Compound, Symmetry, System, Functional, Remark, Result
Cu5ZrSc4, P4/mmm, "(101) surface, 12.6 Å film", HISS, -, density of states within about 0.2 eV of the Fermi energy 0.499 states/eV per atom
GaIn2Sb3, C2/m, "(110) surface, 8.6 Å film", PBEsol, doubtful, density of states within about 0.2 eV of the Fermi energy 0.370 states/eV per atom
Nb7Fe6, R-3m, "(10-11) surface, 12.6 Å film", r2SCAN, -, density of states within about 0.2 eV of the Fermi energy 0.919 states/eV per atom; spin polarization near E_F 3.06 %; maximum spin magnetic moment on a single atom 3.077 μ_B
Zn3CuAg2, Cmmm, "(010) surface, 12.6 Å film", PBEsol, -, density of states within about 0.2 eV of the Fermi energy 0.278 states/eV per atom
Zr4ZnGaC2, P-6m2, "(11-20) surface, 6.6 Å film", EV93, -, density of states within about 0.2 eV of the Fermi energy 0.735 states/eV per atom
Al3Pd, Pnma, "(100) surface, 13.4 Å film", r2SCAN+D3(BJ), doubtful, density of states within about 0.2 eV of the Fermi energy 0.325 states/eV per atom
Sb3Te2Se2, C2/m, -, HISS, -, density of states within about 0.2 eV of the Fermi energy 0.333 states/eV per atom
YLa2Mg, P4mm, "(110) surface, 5.2 Å film", MS-B86bl, -, density of states within about 0.2 eV of the Fermi energy 1.516 states/eV per atom